compound	symmetry	method	Raman shift of the strongest line [cm^-1]	percent area of the most intense Raman band	differential Raman cross section per unit volume of the strongest line [×10⁻⁹ per cm per sr]	total Raman scattering efficiency [×10⁻⁹ per cm per sr]	average electronic dielectric constant
Ag3VSeS3	R3m	r2SCAN+rVV10 and r2SCAN	299	27	1700	6300	5.69
Ag2BaSSe3Si	No. 8	r2SCAN+rVV10 and r2SCAN	271	51	1200	2300	6.41
Na2GeO3 (sodium metagermanate)	No. 36	DFT (r2SCAN)	803	41	58	140	2.57
ordered Mg0.5Cd0.25Zn0.25Se	No. 121	r2SCAN+rVV10 and r2SCAN	63	51	190	380	5.21
Na2PtS2	No. 36	DFT (r2SCAN)	356	21	420	2000	5.69
Al2BaBi2O7	No. 155	DFT (r2SCAN)	639	29	170	580	3.37
HgIn2Se4 (mercury indium selenide)	No. 82	r2SCAN+rVV10 and r2SCAN	133	65	8000	12000	7.70
γ-P3N5	Imm2	DFT (r2SCAN)	250	28	190	700	4.83
Mg30CdZnO32	P4/mmm	DFT (r2SCAN)	652	33	2.9	8.8	3.11
P2S8Zn3	No. 118	DFT (r2SCAN)	413	28	560	2000	5.21
ordered Hf0.25Zr0.75O2	No. 2	DFT (r2SCAN)	474	16	120	770	4.78
O4Y2Zn	No. 12	DFT (r2SCAN)	89	17	60	350	3.78